{"formula": "IrRh3Sc4", "sg": "Im-3m", "xc": "r2SCAN", "E_form [eV atom⁻¹]": -1.1}
{"formula": "BiPbAsF2", "sg": "R3m", "xc": "rev-vdW-DF2", "E_form [eV atom⁻¹]": -1.4}
{"formula": "NbHfGaO6", "sg": "Pc", "xc": "HSE06", "E_form [eV atom⁻¹]": -2.8}
{"formula": "In4S3", "sg": "C2/m", "xc": "r2SCAN", "E_form [eV atom⁻¹]": -0.6}
{"formula": "AsPO4", "sg": "R3", "xc": "r2SCAN+rVV10", "E_form [eV atom⁻¹]": -1.9}
{"formula": "InAu3O6", "sg": "C2/m", "xc": "r2SCAN", "E_form [eV atom⁻¹]": -0.6}
{"formula": "TiAl3", "sg": "I4/mmm", "xc": "r2SCAN", "E_form [eV atom⁻¹]": -0.4, "measured": "TiAl3 (γ, I4/mmm): formation enthalpy -142.3 kJ/mol"}
{"formula": "Ca2YCu", "sg": "Cmcm", "xc": "r2SCAN", "E_form [eV atom⁻¹]": -0.1}
{"formula": "SnNa2BrCl3", "sg": "Imm2", "xc": "r2SCAN+rVV10", "E_form [eV atom⁻¹]": -1.6}
{"formula": "Mo3Sb2Te3", "sg": "C2/m", "xc": "r2SCAN+rVV10", "E_form [eV atom⁻¹]": -0.1}
{"formula": "TlBiHf2B4O12", "sg": "R-3", "xc": "r2SCAN", "E_form [eV atom⁻¹]": -2.7}
{"formula": "Pd2K2Ge", "sg": "Immm", "xc": "r2SCAN", "E_form [eV atom⁻¹]": -0.2}